DFT results

When a complex of one oxygen vacancy and one added fluorine atom near the boundary between an amorphous Al2O3 film and bixbyite-phase In2O3(001) (a-Al2O3 side of interface 2, d = 0.0 Å) is calculated with HISS (remark: one site in one model; shallow levels aren't counted), the stable charge across the gap of bixbyite In2O3 is 1 e.